TiRuCN [P4/mmm, #123] / DFT (PBEsol) / formation energy -0.3 eV per atom